Computed values

Crystal, Case, Method, Remark, Electric quadrupole interaction constant C_Q(⁶⁷Zn) [MHz], η_Q
amorphous InGaZnO4 generated with a cooling rate of 270 K/ps, "Zn atom (bonded to 4 O; 2.47 Å from the defect) at interstitial H (charge +1; as a hydroxyl; nearest metals Zn at 2.5 Å, In at 2.8 Å, In at 2.8 Å, Ga at 3.0 Å and In at 3.1 Å)", r2SCAN, "such values missed their lab check; a learned potential made the glass; the sign means little, as η is near 1", -20.4, 0.98